Simulation summary

* gas-phase reaction Rh(Me-amd)(CO)2 + H2 → RhH(CO)2 + HMe-amd, Me-amd: N,N'-dimethylacetamidinato: transition-state theory on r2SCAN-D4//PBE0-D3(BJ) (remark: not checked against measurements; the saddle lies below the separated products; a lower saddle may have been missed; oxidative addition wasn't searched) log10 of the rate per molecule in s⁻¹ under 100 Pa of the co-reactant (300 °C) -2.5, log10 of the rate per molecule in s⁻¹ under 100 Pa of the co-reactant (400 °C) -1.5
* InP (indium(III) phosphide), P-site Cl (Cl_P), uncharged defect, chlorine relaxed away from the ideal site, effectively an interstitial with an adjacent vacancy: PBEsol (partly with r2SCAN force constants) + T-matrix and Boltzmann transport (remark: the same calculation in r2SCAN missed its lab check; rough, as it's largely extrapolated to long waves; rough, as an atom is too loosely held to be harmonic) lattice thermal conductivity at 300 K (1e21 defects/cm³) 4.00 W/(m K)
* rutile SnO₂, clean (110) surface, ordered monolayer of the carboxylic acid C12H22O2 (R-COOH → RCOO* + H*, R = undec-10-enyl, H* on a surface anion), grafting density 2.33 molecules/nm², 1 per simulation cell: rev-vdW-DF2 (remark: this kind of calculation missed its lab check; sensitive to the slab's thickness; such tilts were far too large) tilt of the tails from the surface normal 67 degrees
* Ge on Ru's site in amorphous Ru70Ta30, mean over sites: PBEsol on r2SCAN geometries (remark: the same calculation in r2SCAN missed its lab check; a learned potential made the glass; sites were chosen for an easy hop of the host's atom) activation energy of the vacancy hop relative to Ru's own (barrier difference less binding) -0.54 eV
* non-crystalline In–Ga–Zn oxide with [In]:[Ga]:[Zn] = 1:4:1, O atom (bonded to 3 Ga; 3.78 Å from the defect) at an O vacancy holding one H (charge +1; as H on metal; the missing O was bonded to 1 In and 3 Ga; nearest metals Ga at 1.9 Å, Ga at 2.1 Å, Ga at 2.5 Å, In at 2.5 Å and Ga at 3.2 Å): r2SCAN (remark: such values missed their lab check; a learned potential made the glass) quadrupole coupling C_Q of ¹⁷O 4.56 MHz, field-gradient asymmetry η 0.74
* H₂* → 2 H* on aluminum/iridium-terminated IrAl(110) precovered with 8.8 CH₃* per square nanometre, slab area 1.02 × 10⁻¹⁴ cm² per cell: harmonic transition-state theory on RPBE//rev-vdW-DF2 (remark: the barrier may be too low, as DFT didn't follow the whole path) log10 of the forward rate constant in s⁻¹ (200 °C) -8.0, log10 of the forward rate constant in s⁻¹ (300 °C) -5.0, log10 of the forward rate constant in s⁻¹ (400 °C) -2.9, log10 of the backward rate constant in s⁻¹ (300 °C, per site at unit coverages) -4.3, log10 of the reaction probability per collision from the gas (300 °C, if the layer doesn't block it) -17.3
* •Si≡O3 defect near the interface of SiO₂ on Si-strained Si₀.₇₅Ge₀.₂₅(110), 4.3 Å into the amorphous SiO2 from interface 2, total charge 0, reaction: Si• + H2S → Si-SH + H: LC-ωPBE (remark: one path at one site in one model; the bonds that change differ from those named; only one step of a longer route, starting from an intermediate; not checked against measurements) energy of the transition state relative to the neutral dangling bond alone and H2S in the gas 1.09 eV, energy of the final state relative to the neutral dangling bond alone and H2S in the gas 0.42 eV
* SiH₃Cl* dissociation into SiH₂Cl* and H* on Si-terminated NbSi₂(10-12) with 5.2 preadsorbed I atoms per nm², slab area 1.53 × 10⁻¹⁴ cm² per cell: harmonic transition-state theory on optB88-vdW//rev-vdW-DF2 (remark: the same calculation in rev-vdW-DF2 missed its lab check on clean surfaces' barriers; the saddle has no imaginary mode on a rigid slab; the layer rearranges into a higher form than its reference, and a lower one may exist; getting through the layer probably has a higher barrier) log10 of the forward rate constant in s⁻¹ (200 °C) 8.8, log10 of the forward rate constant in s⁻¹ (300 °C) 9.2, log10 of the forward rate constant in s⁻¹ (400 °C) 9.5, log10 of the backward rate constant in s⁻¹ (300 °C, per site at unit coverages) 6.2, log10 of the reaction probability per collision from the gas (300 °C, if the layer doesn't block it) -1.5
* MgO (magnesia), Ti–B complex (Ti_Mg–B_Mg), charge -1, spin 1, about Cs symmetry, nucleus: O with 5 Mg at 1.96 to 2.07 Å, 3.68 Å from the atom with the most spin, mean of 2 alike: HSE06 isotropic ¹⁷O hyperfine coupling a -9.00 MHz, axial ¹⁷O hyperfine coupling b (A∥ = a + 2b) -1.73 MHz, quadrupole coupling eQVzz/h of ¹⁷O 1.41 MHz, field-gradient asymmetry η 0.38, net spin on the atom (in its Voronoi cell) 0.022 electrons, net s spin on the atom (in its PAW sphere) 0.002 electrons
* amorphous Al₂O₃ with fluorine, reconstructed, recoil ejection of O from the surface, 1.11 nm² slab at 0 K, O launched along the outward normal from 1.41 Å below the top atom, 3 bonds to substrate Al: r2SCAN+rVV10 on r2SCAN geometries (remark: not checked against measurements; a learned potential made the glass) frozen-atom removal energy (to take neutral O far away with every atom frozen) 10.06 eV
* the aqueous oxidation of the Si-Si bond of SiH(OH)-SiH2 in the ring SiH(OH)(SiH2)3 (a cluster model of amorphous silicon) by HO2⁻, 3 further explicit waters, etchant at 1 mol/L, multistep oxidation: ωB97M-V/SMD//B3LYP-D4 (remark: this method missed its lab check) Gibbs energy barrier at 25 °C (largest rise from the reactants or any minimum reached first, even off the path) 41.8 kJ/mol, log10 of the Eyring rate per bond in s⁻¹ (25 °C, 1 mol/L of etchant) 5.5
* Si on Ga's site with added H near the interface of Si3N4 on the polar faces of GaN, 3.3 Å into the GaN from interface 1, the Ga face, (0001), of GaN against Si3N4: HSE06 (remark: one site in one model; the passivant doesn't stay bonded at the defect; not checked against measurements) passivation reaction energy (negative if exothermic) exchanging atoms with H2 molecules (Fermi level at mid-gap of GaN) 0.53 eV
* AlN (aluminum nitride), Ge–Ga complex (Ge_Al–Ga_Al), charge +1, atom: Ga with 4 N at 1.93 to 1.98 Å, part of the defect: r2SCAN ΔSCF (remark: such values missed their lab check, which had only other elements) core-level Ga 2p binding-energy shift (relative to Ga on Al's site at charge 0) 0.57 eV, initial-state part of the Ga 2p shift (relative to Ga on Al's site at charge 0) 0.58 eV, final-state (screening) part of the Ga 2p shift (relative to Ga on Al's site at charge 0) -0.01 eV
* SiO₂/4H-SiC(1-100), C atom (bonded to 4 Si at 1.84 to 1.91 Å; 3.2 Å from the defect's centre; 1.9 Å into the 4H-SiC from the interface) at a C vacancy (charge -2; 3.7 Å into the 4H-SiC from the interface) in a stack: HSE06 ΔSCF (remark: atoms' shifts narrowly missed their lab check; one small model of the interface) core-level C 1s binding-energy shift (relative to the same atom without the defect) -1.13 eV
* the reaction Ru(CH3)Cp(CO)2* → Ru(CH3)(CO)2* + (Cp)* on Ru(0001) precovered with 10.1 O per nm², 1.59 nm² cell: harmonic transition-state theory on optB88-vdW//rev-vdW-DF2 (remark: the same calculation in rev-vdW-DF2 missed its lab check on clean surfaces' barriers; DFT didn't follow the whole path; may be too fast, as any rise to the separated fragments isn't counted) log10 of the forward rate constant in s⁻¹ (200 °C) -5.4, log10 of the forward rate constant in s⁻¹ (300 °C) -1.9, log10 of the forward rate constant in s⁻¹ (400 °C) 0.6, log10 of the reaction probability per collision from the gas (300 °C, if the layer doesn't block it) -11.9
* Ti (titanium) [P6₃/mmc, #194], diffusion of interstitial Be: optB86b-vdW on r2SCAN geometries (remark: the same calculation in r2SCAN missed its lab check) energy of the highest saddle above the substitutional guest 1.84 eV
* H interstitial near the amorphous Al₂O₃/bixbyite In₂O₃(001) interface, 2.1 Å from interface 1 on the bixbyite In₂O₃ side, q = +1: bonded to 1 O, q = -1: bonded to 1 In: HSE06 (remark: one site in one model; a metastable level; not converged with the cell's size; this method missed its lab check) transition level above valence band of bixbyite In2O3 (0/-1) 2.18 eV, transition level below conduction band of bixbyite In2O3 (0/-1) 0.42 eV, transition level above valence band of amorphous Al2O3 (0/-1) 2.33 eV, transition level below conduction band of amorphous Al2O3 (0/-1) 3.10 eV
* hydroxylated m-ZrO₂(-111) at a bridging OH coverage of 4.5 nm⁻², surface Zr atom (bonded to 6 O, and to O of the adsorbate; 1.5 Å below the adsorbate-free surface's top heavy atom) beside intact adsorbed BuPO3H2, coverage = 0.75/nm2: HSE06 ΔSCF on r2SCAN+rVV10 geometries (remark: its lab check passed, but had no case like this; at best metastable, as a reacted form is lower; less sure for a transition metal in a compound) core-level Zr 3d5/2 binding-energy shift (relative to the substrate's own line) -0.12 eV
* 3C-silicon carbide, C-site F (F_C), q = +2, spin S = 1/2: r2SCAN displacement of F from the lattice site 0.30 Å
* the aqueous cleavage of the Si-As bond of SiF3-AsH2 (a cluster model of arsenic-doped silicon) by water, 3 further explicit waters, in pure water, associative path: ωB97M-V/C-PCM//B3LYP-D4 (remark: this method missed its lab check) Gibbs energy of the reactant complex relative to the separated reactants (25 °C) 29.4 kJ/mol, Gibbs energy of the first intermediate relative to the separated reactants (adduct, 25 °C) 19.8 kJ/mol, Gibbs energy of the second intermediate relative to the separated reactants (adduct, 25 °C) 27.1 kJ/mol, Gibbs energy of the third transition state relative to the separated reactants (Si-As breaks and 2 H transfers, 25 °C) 57.8 kJ/mol, Gibbs energy of the product complex relative to the separated reactants (25 °C) -47.1 kJ/mol
* Ge(110), with one H on each top Ge atom, etch step (*Ge)(*GeH)GeCl2 → the surface without it + GeCl2(g) (GeCl2 leaving; once the site has reacted with 1 HCl), 1.36 nm² cell: HSE06-D3(BJ)//r2SCAN+rVV10 with a ωB97M-V cluster correction (remark: r2SCAN+rVV10 missed its lab check on desorption) reaction energy (to the separated products) 0.91 eV, desorption energy of the gaseous product 0.55 eV
* clean wurtzite ZnO(10-10), C atom (in C4H10AlO; bonded to H, O and 2 C) of the adsorbed product of the step AlMe2(OiPr) → AlMe(OiPr)* + Me*, coverage = 0.75/nm2: r2SCAN ΔSCF on r2SCAN+rVV10 geometries (remark: its lab check passed, but had no case like this; the product may have lower forms) core-level C 1s binding energy (from the vacuum level of the adsorbate-free surface, calibrated to one measured line) 291.61 eV
* amorphous Ga-Zn mixed oxide with a molar Ga-to-Zn ratio of 1:5, O atom (bonded to 1 Ga and 3 Zn; to 1 Ga and 2 Zn without the defect; 3.10 Å from the defect) at an O vacancy (charge 0; the missing O was bonded to 4 Zn; nearest metals Zn at 1.3 Å, Zn at 1.7 Å, Zn at 1.8 Å, Zn at 2.9 Å and Zn at 3.5 Å): r2SCAN (remark: such values missed their lab check; a learned potential made the glass; the sign means little, as η is near 1) quadrupole coupling C_Q of ¹⁷O -2.98 MHz, field-gradient asymmetry η 0.97
* zincblende Si₀.₅Ge₀.₅ [F-43m, #216], vacancy–P complex (Vac_Si–P_Ge), ordered compound, not a random alloy, M_tot(q = 0) = 1 μB, M_tot(q = -1) = 2 μB: HISS (remark: the spin is unsure; such values missed their lab check) emission width at 0 K (electron capture at charge 0) 0.10 eV